DFT results

Task: estimate the r²SCAN result for germanium on the gallium site near the Al2O3/GaN(0001) interface (distance from interface 1 3.5 Å, within GaN, (0001) Ga-face in contact with Al2O3) (remark: one site in one model; shallow levels aren't counted).
Answer: stable charge state for EF from EV to EC in GaN 1 e

Task: estimate the r2SCAN with HSE06 band edges result for Cu on Zr's site in HfZrO4 (Cmmm) (remark: this method missed its lab check on levels).
Answer: zero-phonon line for electron capture in charge state -1 3.35 eV, lattice reorganization energy λ (e⁻ capture, initial q = -1) 0.86 eV, mean phonon energy of the q → q − 1 electron-capture transition with q = -1 67 meV, lower bound on the Huang–Rhys factor S for electron capture in charge state -1 12.8, classical electron capture barrier ΔEb (initial charge -1) 1.82 eV and 300 K emission peak width (FWHM) for capture of a CBM electron by the -1 charge state 0.61 eV

Task: estimate the rev-vdW-DF2 result for near-surface diffusion of P deeper into Co/Si-terminated CoSi2(110) (1.2 P atoms/nm², from the lowest-energy site within 2.15 Å below the surface to the lowest-energy site at a depth of 2.15–4.3 Å) (remark: not checked against measurements; the saddle leads to a state with a displaced host atom; not the effective barrier, as the route passes a lower minimum that would trap the atom).
Answer: energy of the saddle point relative to the starting site, without zero-point energy 0.08 eV

Q: What does optB86b-vdW give for CdI2-type ZnBr2 on SnS2 in antiparallel AbC BaC stacking (sites labeled bottom to top, uppercase for anions and lowercase for cations, strained to the same lattice parameter) (remark: not checked against measurements; sensitive to the choice of valence shells)?
A: The E − E(AbC AcB) is 1.72 meV per unit cell and the vertical separation between the closest atomic planes of neighboring layers is 3.141 Å.

Task: estimate the TASK on r2SCAN+rVV10 geometries result for γ-InSe (R3m) with Cl on 6.25% of the Se sites (1.1×10²¹ cm⁻³) (bulk layered crystal, periodic array of neutral dopants, site beside 3 In (in its layer's upper half, along z), at the undoped r2SCAN+rVV10 lattice, no spin-orbit coupling) (remark: not checked against measurements; its carriers are neither clearly free nor bound).
Answer: total magnetization per dopant atom 0.91 μB, magnetic moment of the chlorine atom 0.08 μB and mag. moment on the atoms bonded to Cl 0.16 μB

Task: estimate the GGA-PBEsol result for the Σ9 (221) symmetric tilt boundary about [1-10] in fcc Al, with Pb on an Al site (80-site bicrystal (narrowest width 5.6 Å, GBs 14 Å apart) with one Pb per 0.48 nm² of GB, stretched normal to the GB plane at 0 K with the lateral cell vectors frozen) (remark: not checked against measurements).
Answer: last normal stress before it first gives way 6.1 GPa

Task: estimate the optB88-vdW//rev-vdW-DF2 result for the reaction HfCpCl3* → HfCl3* + (Cp)* on Si-terminated HfSi(210) (axes b < c < a) (remark: the same calculation in rev-vdW-DF2 missed its lab check; DFT didn't follow the whole path).
Answer: activation barrier relative to the adsorbed reactant 0.71 eV and TS energy vs. gas-phase reactant -1.70 eV

Task: estimate the r2SCAN molecular dynamics result for the recoil ejection of CuBr from the surface of initially clean Cu(111) with 6.1 Br atoms added per nm² (whole CuBr group kicked away from the surface along its normal, ligands shared with neighbours included, 9 Cu-Cu and 2 Br-Cu surface bonds, Cu 2.03 Å below the topmost atom, 0.66 nm² slab cell at 0 K, single trajectory, 6.232 eV recoil).
Answer: magnetisation integrated within the CuBr group's atomic spheres at t = 20.69 fs 0.00 μB, magnetisation integrated within the CuBr group's atomic spheres at t = 36.86 fs 0.00 μB, magnetisation integrated within the CuBr group's atomic spheres at t = 59.95 fs 0.00 μB, magnetisation integrated within the CuBr group's atomic spheres at t = 81.25 fs 0.00 μB, magnetisation integrated within the CuBr group's atomic spheres at t = 106.4 fs 0.00 μB and magnetisation integrated within the CuBr group's atomic spheres at t = 131.56 fs 0.00 μB